Y4GeAs2 in I-42d by r2SCAN => yttrium 4d density of states at the Fermi energy per eV per yttrium atom 0.81, germanium 4s density of states at the Fermi energy per eV per germanium atom 0.007, germanium 4p density of states at the Fermi energy per eV per germanium atom 0.12, arsenic 4s density of states at the Fermi energy per eV per arsenic atom 0.008, arsenic 4p density of states at the Fermi energy per eV per arsenic atom 0.096
Th2PtP2 in P6_3/mmc by r2SCAN => thorium 6d density of states at the Fermi energy per eV per thorium atom 0.30, thorium 5f density of states at the Fermi energy per eV per thorium atom 0.12, platinum 5d density of states at the Fermi energy per eV per platinum atom 0.047, phosphorus 3p density of states at the Fermi energy per eV per phosphorus atom 0.032
Mn2Ni in Pnma by r2SCAN => manganese 3d density of states at the Fermi energy per eV per manganese atom 0.24, nickel 3d density of states at the Fermi energy per eV per nickel atom 0.28
ScHfAu6 in C2/m by r2SCAN => scandium 3d density of states at the Fermi energy per eV per scandium atom 0.74, hafnium 5d density of states at the Fermi energy per eV per hafnium atom 0.86, gold 5d density of states at the Fermi energy per eV per gold atom 0.081
SrRh2Zn3 in Cmcm by r2SCAN => strontium 4d density of states at the Fermi energy per eV per strontium atom 0.42, rhodium 4d density of states at the Fermi energy per eV per rhodium atom 0.41, zinc 3d density of states at the Fermi energy per eV per zinc atom 0.012
LaAg2Zn5 in Immm by r2SCAN => lanthanum 5d density of states at the Fermi energy per eV per lanthanum atom 1.15, lanthanum 4f density of states at the Fermi energy per eV per lanthanum atom 0.13, silver 4d density of states at the Fermi energy per eV per silver atom 0.047, zinc 3d density of states at the Fermi energy per eV per zinc atom 0.007
CaPdPtAl5 in Imm2 by r2SCAN => calcium 3d density of states at the Fermi energy per eV per calcium atom 0.23, palladium 4d density of states at the Fermi energy per eV per palladium atom 0.13, platinum 5d density of states at the Fermi energy per eV per platinum atom 0.16, aluminum 3p density of states at the Fermi energy per eV per aluminum atom 0.26
Zr2Pd4Al3 in C2/m by r2SCAN => zirconium 4d density of states at the Fermi energy per eV per zirconium atom 0.90, palladium 4d density of states at the Fermi energy per eV per palladium atom 0.26, aluminum 3p density of states at the Fermi energy per eV per aluminum atom 0.33
BaCaCuGe3 in Fmmm by r2SCAN => barium 5d density of states at the Fermi energy per eV per barium atom 0.32, calcium 3d density of states at the Fermi energy per eV per calcium atom 0.15, copper 3d density of states at the Fermi energy per eV per copper atom 0.033, germanium 4s density of states at the Fermi energy per eV per germanium atom 0.007, germanium 4p density of states at the Fermi energy per eV per germanium atom 0.17
CrNb2Se6 in P-1 by r2SCAN+rVV10 => chromium 3d density of states at the Fermi energy per eV per chromium atom 0.055, niobium 4d density of states at the Fermi energy per eV per niobium atom 0.48, selenium 4p density of states at the Fermi energy per eV per selenium atom 0.080
La6AsP2Se3 in C2/m by r2SCAN+rVV10 => lanthanum 5d density of states at the Fermi energy per eV per lanthanum atom 0.60, lanthanum 4f density of states at the Fermi energy per eV per lanthanum atom 0.096, arsenic 4s density of states at the Fermi energy per eV per arsenic atom 0.001, arsenic 4p density of states at the Fermi energy per eV per arsenic atom 0.073, phosphorus 3p density of states at the Fermi energy per eV per phosphorus atom 0.056, selenium 4p density of states at the Fermi energy per eV per selenium atom 0.061
YScCo2Ga in Imm2 by r2SCAN => yttrium 4d density of states at the Fermi energy per eV per yttrium atom 0.52, scandium 3d density of states at the Fermi energy per eV per scandium atom 0.63, cobalt 3d density of states at the Fermi energy per eV per cobalt atom 0.71, gallium 4s density of states at the Fermi energy per eV per gallium atom 0.028, gallium 4p density of states at the Fermi energy per eV per gallium atom 0.58